First-principles data

subsurface interstitial F under the Si-terminated NiSi2(111) surface, 2.0 F atoms/nm², most stable site 2.58 to 5.16 Å deep | BEEF-vdW on rescaled rev-vdW-DF2 geometries (remark: the same calculation in rev-vdW-DF2 missed its lab check on pure metals) | absorption energy E<sub>abs</sub> of F referenced to HF(g) − 1/2 H<sub>2</sub>(g) (negative when exothermic): 2.21 eV | energy referenced to fluorine adsorbed on the surface: 3.73 eV
interstitial O in the subsurface of Si-terminated CoSi<sub>2</sub>(111), O areal density 2.0 nm⁻², energetically preferred site between 2.58 and 5.16 Å deep | BEEF-vdW on rescaled rev-vdW-DF2 geometries (remark: the same calculation in rev-vdW-DF2 missed its lab check on pure metals; the thin clean slab is slightly more stable with its upper planes slid) | absorption energy (μ_O = E(H<sub>2</sub>O) − E(H<sub>2</sub>), gas-phase references, exothermic negative): 1.28 eV | energy referenced to oxygen adsorbed on the surface: 1.36 eV
subsurface O interstitial in Pt(111), 2.1 O atoms/nm², lowest-energy site within 2.15 Å below the surface | BEEF-vdW on rescaled rev-vdW-DF2 geometries (remark: the same calculation in rev-vdW-DF2 missed its lab check on pure metals) | absorption energy (μ_O = E(H<sub>2</sub>O) − E(H<sub>2</sub>), gas-phase references, exothermic negative): 3.72 eV | energy referenced to oxygen adsorbed on the surface: 2.47 eV
interstitially dissolved B in the subsurface region of NiAl(110) terminated by Al and Ni, B areal density 1.4 nm⁻², energetically preferred site between 2.15 and 4.3 Å deep | rev-vdW-DF2 (remark: this method missed its lab check on pure metals; a whole plane shifted sideways, so it may depend on the slab's size) | absorption energy of B relative to BH<sub>3</sub>(g) − 3/2 H<sub>2</sub>(g) (negative = exothermic): 1.23 eV | energy referenced to boron adsorbed on the surface: 1.58 eV
N absorbed interstitially just under the Si-terminated (112) surface of MoSi<sub>2</sub> (tetragonal), N areal density 1.2 nm⁻², energetically preferred site between 2.15 and 4.3 Å deep | BEEF-vdW on rescaled rev-vdW-DF2 geometries (remark: the same calculation in rev-vdW-DF2 missed its lab check on pure metals) | absorption energy of N relative to NH<sub>3</sub>(g) − 3/2 H<sub>2</sub>(g) (negative = exothermic): 2.99 eV | energy referenced to nitrogen adsorbed on the surface: 3.00 eV
subsurface F interstitial in Ir(111), F areal density 1.7 nm⁻², energetically preferred site between 2.15 and 4.3 Å deep | RPBE on rescaled rev-vdW-DF2 geometries (remark: the same calculation in rev-vdW-DF2 missed its lab check on pure metals) | absorption energy E<sub>abs</sub> of F referenced to HF(g) − 1/2 H<sub>2</sub>(g) (negative when exothermic): 6.94 eV | energy referenced to fluorine adsorbed on the surface: 6.51 eV
subsurface interstitial C under the Al-terminated RuAl(100) surface, 1.4 C atoms/nm², most stable site 2.15 to 4.3 Å deep | BEEF-vdW on rescaled rev-vdW-DF2 geometries (remark: the same calculation in rev-vdW-DF2 missed its lab check on pure metals) | carbon absorption energy from CH<sub>4</sub> gas with release of 2 H<sub>2</sub> to the gas phase (positive = endothermic): 2.52 eV | energy referenced to carbon adsorbed on the surface: 0.02 eV
subsurface C interstitial in Rh(111), 1.8 C atoms/nm², lowest-energy site within 2.15 Å below the surface | BEEF-vdW on rescaled rev-vdW-DF2 geometries (remark: the same calculation in rev-vdW-DF2 missed its lab check on pure metals) | carbon absorption energy from CH<sub>4</sub> gas with release of 2 H<sub>2</sub> to the gas phase (positive = endothermic): 1.75 eV | energy referenced to carbon adsorbed on the surface: 0.22 eV